Calculations on Sb on the Te site in monoclinic Cu2TiTe3 (C2/m) (Wyckoff position 4i (0.25, 0, 0.21), at the chemical potential limit that most favours the defect) with r²SCAN with HSE06 band edges yield a formation energy ΔEf with the Fermi level at the center of the bandgap of 0.32 eV. With r²SCAN with HSE06 band edges, we obtain for Cl on the O site in tetragonal LiScO2 (I41/amd) (remark: further charges may be stable) a transition level ε(+1/0) measured from the VBM of 5.21 eV and a transition level ε(+1/0) measured down from the CBM of 0.55 eV. Calculations on a configurationally random alloy of ZrxW1−xS2 (x = 0.619) (P-3m1) with r²SCAN+rVV10 yield a formation enthalpy of -1.30 eV per atom. With r²SCAN with HSE06 band edges, we obtain for a N monovacancy in orthorhombic Ga2AlN3 (Imm2) (Wyck. 4d, x/a = 0, y/b = 0.16, z/c = 0.76) a transition level ε(+3/+2) measured from the VBM of 0.38 eV, a transition level ε(+3/+2) measured down from the CBM of 3.38 eV, a transition level ε(+2/+1) measured from the VBM of 0.51 eV, a transition level ε(+2/+1) measured down from the CBM of 3.26 eV, a transition level ε(+1/0) measured from the VBM of 3.17 eV and a transition level ε(+1/0) measured down from the CBM of 0.59 eV. With r²SCAN with HSE06 band edges, we obtain for a Mg monovacancy in tetragonal Mg2TiO4 (Wyckoff position 4a (0, 0.25, 0)) an E_ZPL (electron capture, initial charge -1) of 3.37 eV, a Franck-Condon shift dFC for capture of an electron by a center of charge -1 of 1.53 eV, an average phonon energy for electron capture in charge state -1 of 58 meV, a lower limit of the Huang-Rhys parameter for electron capture at q = -1 of 26.4, a classical energy barrier to non-radiative electron capture by the defect in charge state -1 of 0.56 eV and a PL band maximum ħω_max for radiative capture of a CBM electron in charge state -1 of 1.84 eV. With r²SCAN+rVV10, we obtain for tetragonal MgBeTe2 (110) (I-42d) (outermost layer Te, subsurface MgBe) a surface energy per unit area of 0.50 J m⁻². Calculations on a configurationally random alloy of MgTixGe1−xO3 (x = 0.125) (R-3) with HSE06 yield a theoretical band gap with SOC of 5.54 eV. With r²SCAN, we obtain for the vacancy-H pair (V_N–H_i) in c-BN (remark: the atom fills the vacancy; v_N–H_i can rearrange into a lower defect) a transition level ε(+2/+1) measured from the VBM of 2.51 eV. Calculations on zircon-type TbCrO4 (110) (outermost layer 2 O, subsurface TbCr, pattern: 2 of 2 that end so) with r²SCAN yield a scalar surface stress ½ Tr f (positive if tensile) of 1.4 N/m. Calculations on a configurationally random alloy of Cu2Hg0.25Co0.75GeS4 (I-42m) with r²SCAN yield a mean atomic volume of 18.5 Å3/atom. With r²SCAN+rVV10, we obtain for trigonal CuNb2S4 (0001) (P3m1) (outermost layer S, subsurface Nb and S) a work function Φ of 6.01 eV. With r²SCAN, we obtain for Ga as a dilute alloying solute in tetragonal ZrCuSiAs (P4/nmm) (remark: it replaces Si) a heat of solution ΔH_sol at the solubility limit of 0.73 eV and a solute relaxation volume of 1.5 Å³ per solute atom.